Simulation summary

Q: What does vdW-DF-C09 give for the (101) face of Hf5Sb2Sn [I4/mcm] (thickness t = 10.0 Å) (remark: doubtful: it includes the strain energy of another functional's geometry)?
A: The surface energy is 1.61 J/m².

Q: What does rev-vdW-DF2 give for the (11-20) surface of BaCu2In [R-3m] (9.0 Å film) (remark: doubtful: it includes the strain energy of another functional's geometry)?
A: The surface energy is 0.83 J/m².